Computed values

formula & symmetry & system & method & lowest optical phonon frequency at Γ (imaginary shown as negative) [cm-1] \\
\hline
Ge4Sn & R3m & - & r²SCAN & 38.94 \\
PdNi2Ga & P4/mmm & -0.8% biaxial strain in the (110) plane & PET-OMat-S (machine-learned potential) & 117.2 \\
Cs3Au3P2 & R-3m, no. 166 & uniaxial [11-20] strain of +2.25%, laterally clamped & GGA-PBEsol & 30.76 \\
orthorhombic CdP2 & - & (001)-plane biaxial strain: +2.4%, cell clamped out of plane & r²SCAN & 57.67 \\
B2AsN & P-4m2, no. 115 & biaxially strained by +1% in the (001) plane & r²SCAN & 320.2 \\
famatinite Cu3SbS4 & I-42m & +2.4% biaxial strain in the (100) plane, other dimensions held & GGA-PBEsol & 80.03 \\
MnCo & Pmma, no. 51 & biaxially strained by +0.5% in the (001) plane & HSE & 160.0 \\
PtAg3 & Pm-3m & -1% biaxial strain in the (111) plane & GGA-PBEsol & 118.6 \\
SrZn2SnGe & I4mm & - & HISS & -63.21 \\
W6MoRh & Cmmm, no. 65 & - & PET-MAD-S 1.6 (machine-learned potential) & 100.8 \\
InGa2Te2Se & Cm, no. 8 & biaxially strained by +1.5% in the (001) plane & r²SCAN+D3(BJ) & 36.26 \\
BaO & P6_3/mmc, no. 194 & at 6 GPa & GGA-PBEsol & 61.11 \\
Cs2SrMg2S4 & C2/m, no. 12 & biaxially strained by -1.6% in the (001) plane & MACE-MPA-0+D3(BJ) (machine-learned potential) & 41.54 \\
CuZn2WAs4 & I-42m & - & MACE-MPA-0 (machine-learned potential) & 43.94 \\
Nb2Ni & I4/mcm & +1.6% biaxial strain in the (100) plane & HSE & 66.98 \\
3R-NbS2 & - & (0001)-plane biaxial strain: +1%, cell clamped out of plane & rVV10 & 197.3 \\
TaNb3Ni2 & Fmm2, no. 42 & in the TaW3Ni2 lattice & SevenNet-l3i5 (machine-learned potential) & 109.2 \\
CoB & Pnma, no. 62 & (001)-plane biaxial strain: +1.6%, cell clamped out of plane & HSE & 175.9 \\
Na2CdPbS2Se2 & Fmm2 & - & PET-OMAD-S (machine-learned potential) & 33.60 \\
CsCl-type PdIn & - & biaxially strained by -2% in the (111) plane & GGA-PBEsol & 130.4 \\
β-Ga2Se3 & Cc & +1.5% biaxial strain in the (010) plane & GGA-PBEsol & 51.52 \\
PbTe & P63/mmc & +1.6% uniaxial strain along [11-20] & SevenNet-l3i5 (machine-learned potential) & 21.08 \\
Cu6SnWSe4S4 & Imm2, no. 44 & biaxially strained by +1.6% in the (010) plane & GGA-PBEsol & 48.70 \\
MgVO3 & Cmcm, no. 63 & (100)-plane biaxial strain: +1.6%, cell clamped out of plane & HISS & 118.2 \\